Computed values

Task: estimate the r²SCAN+rVV10 result for layered hexagonal (held flat) AlN with Zn on 25% of the cation sites and Si on 25% of the cation sites (stress-free, one quasi-random Al24Zn12Si12N48 cell).
Answer: effective coordination number of N 3.9 and mean bond length of N 1.901 Å

Q: What does r²SCAN+rVV10 give for GaN (wurtzite), Mg content 12.5% and Ti content 12.5% of cation sites (zero external stress, random alloy modelled by one Ga36Mg6Ti6N48 SQS)?
A: The effective coordination number of N is 3.9 and the mean bond length of N is 1.953 Å.

Task: estimate the r²SCAN+rVV10 result for GaN (wurtzite), Zn content 8.33% and Ti content 8.33% of cation sites ((0001) thin film under +2% biaxial strain, one quasirandom Ga40Zn4Ti4N48 supercell).
Answer: effective coordination number of N 3.9 and mean bond length of N 1.967 Å

Q: What does r²SCAN+rVV10 give for polar orthorhombic (Pca21) HfO2 with V on 6.25% of the cation sites and N on 3.12% of the anion sites (stress-free, one quasi-random Hf30V2O62N2 cell)?
A: The effective coordination number of N is 1.0 and the mean bond length of N is 1.642 Å.

Q: What does r²SCAN+rVV10 give for AlN (wurtzite), Zn content 8.33% and Ti content 8.33% of cation sites ((0001) thin film under -2% biaxial strain, one quasirandom Al40Zn4Ti4N48 supercell)?
A: The effective coordination number of N is 3.9 and the mean bond length of N is 1.882 Å.

Q: What does r²SCAN+rVV10 give for wurtzite Al0.83Sc0.17N with 12.5% La on the cation sublattice (zero external stress, random alloy modelled by one Al34Sc8La6N48 SQS)?
A: The effective coordination number of N is 3.5 and the mean bond length of N is 1.947 Å.

Task: estimate the r²SCAN+rVV10 result for wurtzite AlN with Mg on 37.5% of the cation sites and W on 12.5% of the cation sites (stress-free, one quasi-random Al24Mg18W6N48 cell).
Answer: effective coordination number of N 3.6 and mean bond length of N 1.932 Å

Q: What does r²SCAN+rVV10 give for wurtzite GaN with Mg on 33.3% of the cation sites and Nb on 16.7% of the cation sites (stress-free, one quasi-random Ga24Mg16Nb8N48 cell)?
A: The effective coordination number of N is 3.8 and the mean bond length of N is 1.983 Å.

Q: What does r²SCAN+rVV10 give for rs-Al0.75Sc0.25N with 12.5 cation% In (zero external stress, random alloy modelled by one Al30Sc12In6N48 SQS)?
A: The effective coordination number of N is 5.7 and the mean bond length of N is 2.108 Å.

Q: What does r²SCAN+rVV10 give for zinc blende Al0.75Sc0.25N with Ga on 25% of the cation sites (stress-free, one quasi-random Al24Sc12Ga12N48 cell)?
A: The effective coordination number of N is 3.9 and the mean bond length of N is 1.948 Å.

Q: What does r²SCAN+rVV10 give for zinc blende AlN with Zn on 25% of the cation sites and V on 12.5% of the cation sites (stress-free, one quasi-random Al30Zn12V6N48 cell)?
A: The effective coordination number of N is 3.7 and the mean bond length of N is 1.894 Å.

Q: What does r²SCAN+rVV10 give for AlN (wurtzite), Zn content 16.7% and Zr content 16.7% of cation sites ((0001) thin film under -2% biaxial strain, one quasirandom Al32Zn8Zr8N48 supercell)?
A: The effective coordination number of N is 3.8 and the mean bond length of N is 1.921 Å.

Task: estimate the r²SCAN+rVV10 result for layered hexagonal (held flat) AlN with Ca on 12.5% of the cation sites and Hf on 12.5% of the cation sites (stress-free, one quasi-random Al36Ca6Hf6N48 cell).
Answer: effective coordination number of N 4.2 and mean bond length of N 1.994 Å

Task: estimate the r²SCAN+rVV10 result for AlN (wurtzite), Mg content 12.5% and Mo content 4.17% of cation sites (zero external stress, random alloy modelled by one Al40Mg6Mo2N48 SQS).
Answer: effective coordination number of N 3.8 and mean bond length of N 1.901 Å

Task: estimate the r²SCAN+rVV10 result for wz-Al0.75Sc0.25N with Ti and compensating vacancies on 18.8% and 6.25% of the cation lattice sites, respectively (zero external stress, random alloy modelled by one Al24Sc12Ti9N48 SQS).
Answer: effective coordination number of N 3.6 and mean bond length of N 1.945 Å